## amorphous In-Ga-O with In:Ga = 1:5, O atom (bonded to 2 In and 1 Ga; 2.87 Å from the defect) at interstitial H (charge -1; as H on metal; nearest metals Ga at 1.5 Å, Ga at 2.7 Å, Ga at 2.9 Å, In at 3.2 Å and Ga at 3.3 Å)
DFT (r2SCAN) results
remark: such values missed their lab check; a learned potential made the glass; usually not the lowest form at this charge; includes a lasting rearrangement of the glass
¹⁷O quadrupole coupling constant (C_Q): 4.72 MHz
EFG asymmetry parameter η: 0.62

## amorphous Ga-Zn-O with Ga:Zn = 2:1, O atom (bonded to 3 Ga; 2.52 Å from the defect) at interstitial H (charge -1; as H on metal; nearest metals Zn at 1.7 Å, Ga at 1.7 Å, Ga at 2.8 Å, Ga at 3.0 Å and Ga at 3.4 Å)
DFT (r2SCAN) results
remark: such values missed their lab check; a learned potential made the glass; usually not the lowest form at this charge
¹⁷O quadrupole coupling constant (C_Q): 4.25 MHz
EFG asymmetry parameter η: 0.89